{"compound": "Cu3Se2Tl", "space_group": "C2/m", "system": "element: Cu, temperature: 600, vacancies: 0", "method": "PET-MAD, by classical dynamics", "log₁₀ σ_ion of Cu (value or upper limit, 600 K, perfect crystal, uMLIP-MD) [S/cm]": -2.20}